## amorphous Ga-Zn oxide (Ga:Zn = 5:1), O atom (bonded to 3 Ga at 1.87 to 1.98 Å), defect-free, quenched sample 4
r2SCAN results
remark: such values missed their lab check; a learned potential made the glass
¹⁷O quadrupole coupling constant (C_Q): 5.13 MHz
EFG tensor asymmetry: 0.49

## amorphous indium gallium zinc oxide with an atomic ratio of In:Ga:Zn = 1:4:1, O atom (bonded to 1 Ga and 2 Zn at 1.81 to 1.98 Å), no defects, quench #5
r2SCAN results
remark: such values missed their lab check; a learned potential made the glass; the sign means little, as η is near 1
¹⁷O quadrupole coupling constant (C_Q): -4.80 MHz
EFG tensor asymmetry: 0.97

## amorphous In-Ga-O with In:Ga = 1:5, O atom (of a hydroxyl; neighbours Ga at 1.99 Å (which has 5 O), Ga at 1.99 Å (4 O), Ga at 2.03 Å (5 O); H at 0.998 Å; 1.0 Å from the defect) at an O vacancy with two H 4.2 and 7.2 Å away (charge +2; as one H on metal and a hydroxyl; the missing O was bonded to 3 Ga; the metals nearest to the vacant site are Ga at 1.9 Å, Ga at 2.2 Å, Ga at 2.3 Å, Ga at 3.0 Å and Ga at 3.0 Å)
r2SCAN results
remark: such values missed their lab check; a learned potential made the glass
¹⁷O quadrupole coupling constant (C_Q): -4.08 MHz
EFG tensor asymmetry: 0.52

## amorphous indium gallium zinc oxide with an atomic ratio of In:Ga:Zn = 3:2:1, O atom (bonded to 2 In and 1 Ga; 3.81 Å from the defect) at an O vacancy holding one H (charge -1; as H on metal; the missing O was bonded to 2 In, 1 Ga and 1 Zn; nearest metals Ga at 2.1 Å, In at 2.1 Å, Zn at 2.5 Å, In at 2.5 Å and In at 3.6 Å)
LAK on r²SCAN geometries results
remark: such values missed their lab check; a learned potential made the glass; metals trap two of the electrons, and in HSE06 such forms are almost never as stable as charge +1; includes a lasting rearrangement of the glass
¹⁷O quadrupole coupling constant (C_Q): 5.06 MHz

## amorphous indium gallium zinc oxide with an atomic ratio of In:Ga:Zn = 2:3:1, O atom (bonded to 1 In, 1 Ga and 1 Zn at 1.82 to 2.08 Å), no defects, quench #3
HSE06 on r²SCAN geometries results
remark: such values missed their lab check; a learned potential made the glass
¹⁷O quadrupole coupling constant (C_Q): 4.65 MHz

## amorphous Ga-Zn-O with Ga:Zn = 2:1, O atom (bonded to 3 Ga; 3.62 Å from the defect) at an O vacancy with one H 3.4 Å away (charge +1; as H on metal; the missing O was bonded to 2 Ga and 1 Zn; the metals nearest to the vacant site are Ga at 1.7 Å, Ga at 2.0 Å, Zn at 2.1 Å, Ga at 3.3 Å and Zn at 3.4 Å)
HSE06 on r²SCAN geometries results
remark: such values missed their lab check; a learned potential made the glass
¹⁷O quadrupole coupling constant (C_Q): 4.88 MHz

## amorphous Ga-Zn-O with Ga:Zn = 1:5, O atom (bonded to 2 Ga and 1 Zn; 3.10 Å from the defect) at interstitial H (charge -1; as H on metal; nearest metals Zn at 1.6 Å, Zn at 1.8 Å, Zn at 3.1 Å, Zn at 3.2 Å and Ga at 3.3 Å)
HSE06 on r²SCAN geometries results
remark: such values missed their lab check; a learned potential made the glass; usually not the lowest form at this charge
¹⁷O quadrupole coupling constant (C_Q): 3.75 MHz

## amorphous Ga-Zn-O with Ga:Zn = 1:1, O atom (bonded to 1 Ga and 2 Zn at 1.85 to 1.89 Å), no defects, quench #3
r2SCAN results
remark: such values missed their lab check; a learned potential made the glass
¹⁷O quadrupole coupling constant (C_Q): 3.56 MHz
EFG tensor asymmetry: 0.54